Computed values

- monoclinic Ni2Ge (P21/m): r2SCAN computed bandgap energy 0.00 eV